monoclinic MoTa4SSe9 (space group Cm, No. 8) by optB88-vdW => density of states within about 0.4 eV of the Fermi level 0.550 states/eV per atom
cubic iron(II) molybdate (space group F-43m, No. 216), S(O) center, 1-in-16 replacement by r2SCAN => density of states within about 0.4 eV of the Fermi level 0.284 states/eV per atom, spin polarisation near the Fermi level -99.97 %, net spin moment of the cell 16 μB, largest spin moment on one atom 3.482 μB
MnRh5Se8 (space group I-4m2), neutral Rh vacancy (6-fold site), 28-atom cell by r2SCAN => density of states within about 0.4 eV of the Fermi level 0.473 states/eV per atom, spin polarisation near the Fermi level 10.91 %, net spin moment of the cell 6.469 μB, largest spin moment on one atom 3.859 μB
cubic Ir3Cr (space group Pm-3m, No. 221) by HSE03 => density of states within about 0.4 eV of the Fermi level 0.557 states/eV per atom, spin polarisation near the Fermi level 33.89 %, largest spin moment on one atom 2.891 μB
Ta2CS2, neutral C vacancy in a sheet, 35-atom cell by r2SCAN+SOC => density of states within about 0.4 eV of the Fermi level 0.310 states/eV per atom
hexagonal CuYbSb (space group P63/mmc, No. 194) by LDA (remark: doubtful) => density of states within about 0.4 eV of the Fermi level 0.105 states/eV per atom
B2 osmium monosilicide, neutral V(Os) center, 32-atom simulation cell by r2SCAN => density of states within about 0.4 eV of the Fermi level 0.223 states/eV per atom
tetragonal BaTeSe2 (space group P4mm, No. 99), K(Ba) center, 1-in-8 replacement by r2SCAN+SOC => density of states within about 0.4 eV of the Fermi level 0.246 states/eV per atom
tetragonal AlBa2 (space group I4/mmm, No. 139), Pb(Al) center, 1-in-9 replacement by PBEsol => density of states within about 0.4 eV of the Fermi level 0.870 states/eV per atom
tetragonal Au3Ca4Sb (space group I4/mmm, No. 139), neutral V(Au) center (14-fold site), 32-atom simulation cell by rev-vdW-DF2 (remark: doubtful) => density of states within about 0.4 eV of the Fermi level 0.478 states/eV per atom
La8As5P (space group I-4) by r2SCAN => density of states within about 0.4 eV of the Fermi level 0.843 states/eV per atom
monoclinic PdRu5Zr6 (space group C2/m, No. 12) by r2SCAN => density of states within about 0.4 eV of the Fermi level 0.535 states/eV per atom
hexagonal scandium monoselenide (space group P63/mmc, No. 194), S(Se) center (site 1 of 2), 1-in-16 replacement by PBEsol => density of states within about 0.4 eV of the Fermi level 0.451 states/eV per atom
Mg6Rh2Pd (space group P-3m1) by r2SCAN+D3(BJ) => density of states within about 0.4 eV of the Fermi level 0.309 states/eV per atom
TaW (space group P-1), neutral W vacancy (site 4 of 4), 32-atom cell by HSE06 => density of states within about 0.4 eV of the Fermi level 0.674 states/eV per atom
tetragonal GaPdRhTi (space group I-4m2, No. 119) by r2SCAN+SOC (remark: doubtful: the average over energy may be far from the value at the Fermi level itself, and can even change the other way) => density of states within about 0.4 eV of the Fermi level 0.502 states/eV per atom
monoclinic PdTa2S6 (space group C2/m, No. 12), Cl(S) center (site 2 of 3), 1-in-18 replacement by r2SCAN+D3(BJ) => density of states within about 0.4 eV of the Fermi level 0.160 states/eV per atom
PtCu3 (space group Pm-3m) by N12 => density of states within about 0.4 eV of the Fermi level 0.434 states/eV per atom
tetragonal AuTi2 (space group I4/mmm, No. 139), neutral H(i) center, 27-atom simulation cell by r2SCAN => density of states within about 0.4 eV of the Fermi level 0.743 states/eV per atom
tetragonal dimanganese boride (space group I4/mcm, No. 140), O(B) center, O doping level: 25% by PBEsol => density of states within about 0.4 eV of the Fermi level 1.029 states/eV per atom
rhombohedral AlCuAg2Sc4 (space group R-3m, No. 166) by HSE06 => density of states within about 0.4 eV of the Fermi level 0.570 states/eV per atom
Ti2TaPt3 (space group Imma), Mn substituting for Ti (next to 8 Pt, 2 Ta and 2 Ti), 1 in 12 by PBEsol => density of states within about 0.4 eV of the Fermi level 0.798 states/eV per atom, spin polarisation near the Fermi level -0.98 %, largest spin moment on one atom 2.549 μB
tetragonal InPt2La2 (space group P4/mbm, No. 127) by r2SCAN-L => density of states within about 0.4 eV of the Fermi level 0.642 states/eV per atom
orthorhombic Ga6AuRu5 (space group Immm, No. 71), neutral V(Ru) center (site 1 of 3), 24-atom simulation cell by r2SCAN+SOC => density of states within about 0.4 eV of the Fermi level 0.412 states/eV per atom
gersdorffite (nickel sulfarsenide) (space group P213, No. 198), neutral V(S) center, 24-atom simulation cell by r2SCAN => density of states within about 0.4 eV of the Fermi level 0.476 states/eV per atom
tetragonal PdZr2Si2 (space group P4/mbm, No. 127), neutral Pd(Zr) center, 40-atom simulation cell by PBEsol (remark: doubtful: the average over energy may be far from the value at the Fermi level itself, and can even change the other way) => density of states within about 0.4 eV of the Fermi level 0.447 states/eV per atom
orthorhombic Cu2Ba2PSb (space group Amm2, No. 38) by AM05 => density of states within about 0.4 eV of the Fermi level 0.273 states/eV per atom
A15 PtCr3 (space group Pm-3n, No. 223) by vdW-DF-C09 => density of states within about 0.4 eV of the Fermi level 1.342 states/eV per atom
trigonal InCuCa (space group P31m, No. 157) by r2SCAN+SOC => density of states within about 0.4 eV of the Fermi level 0.539 states/eV per atom
monoclinic Pt3Mo8W (space group P2/m, No. 10) by HSE06 => density of states within about 0.4 eV of the Fermi level 0.657 states/eV per atom
trigonal InBa3Sb2O9 (space group P-3m1, No. 164), Cs(Ba) center (site 1 of 2), Cs doping level: 16.7% by PBEsol+D3(BJ) => density of states within about 0.4 eV of the Fermi level 0.037 states/eV per atom
Hf5TiN6 (space group P-6m2), neutral Ti-on-Hf antisite (site 1 of 3), 48-atom cell by HSE06 => density of states within about 0.4 eV of the Fermi level 0.205 states/eV per atom